Calculated properties

We ran PBEsol+D3 on Ag6AsPO8 in R3, #146 (remark: doubtful: it includes the strain energy of another functional's geometry) and found that its ΔE_mix vs. R3c Ag3PO4 and R3c Ag3AsO4 is 1.981 meV/atom.